We ran r2SCAN on the (010) surface plane of Co3Li4Nb2O16Ti3 in Cm (remark: on the second side of (010), C next to Co, H to O) and found that its r2SCAN energy of CH4 fragments coadsorbed on neighboring sites is 0.88 eV. We ran r2SCAN on SiPN3 in Cc and found that its modulus of elasticity in shear is 117 GPa and its Young's modulus is 277 GPa.